Calculated properties

Within HSE06 with spin–orbit coupling, conduction electrons in Ba2Ca2P2Se in I4/mmm is found to have a 300 K Seebeck coefficient when doped to 1e+18 carriers per cubic centimeter of -390 uV/K, a 300 K Seebeck coefficient when doped to 1e+19 carriers per cubic centimeter of -202 uV/K and a 300 K Seebeck coefficient when doped to 1e+20 carriers per cubic centimeter of -69 uV/K.
Within HSE06 with spin–orbit coupling, conduction electrons in AgVOF4 in P21/c (remark: The electrons are so heavy that they may hop rather than move in bands, which the calculation assumes) is found to have a 300 K Seebeck coefficient when doped to 1e+18 carriers per cubic centimeter of -857 uV/K, a 300 K Seebeck coefficient when doped to 1e+19 carriers per cubic centimeter of -659 uV/K, a 300 K Seebeck coefficient when doped to 1e+20 carriers per cubic centimeter of -460 uV/K and a 300 K Seebeck coefficient when doped to 1e+21 carriers per cubic centimeter of -259 uV/K.
Within r²SCAN with spin–orbit coupling, conduction electrons in Bi2ZnO4 in C2/m is found to have a 300 K Seebeck coefficient when doped to 1e+18 carriers per cubic centimeter of -493 uV/K, a 300 K Seebeck coefficient when doped to 1e+19 carriers per cubic centimeter of -298 uV/K, a 300 K Seebeck coefficient when doped to 1e+20 carriers per cubic centimeter of -125 uV/K and a 300 K Seebeck coefficient when doped to 1e+21 carriers per cubic centimeter of -29 uV/K.
Within r²SCAN with spin–orbit coupling, holes in the valence band of marcasite-type cobalt diarsenide (remark: The undoped crystal's own electrons and holes change the coefficient by 10 μV/K or more up to 10²¹ per cm³ at 300 K, up to 10²¹ at 600 K and up to 10²¹ at 900 K, and the second set's often at heavier doping and lower temperature too. Those values, of which some even have their sign reversed, hang on the overlap, and on giving electrons and holes the same relaxation time. r2SCAN can close a real gap. HSE06 gives these bands no gap) is found to have a 300 K Seebeck coefficient when doped to 1e+18 carriers per cubic centimeter of -8 uV/K, a 300 K Seebeck coefficient when doped to 1e+19 carriers per cubic centimeter of -8 uV/K, a 300 K Seebeck coefficient when doped to 1e+20 carriers per cubic centimeter of -8 uV/K and a 300 K Seebeck coefficient when doped to 1e+21 carriers per cubic centimeter of -8 uV/K.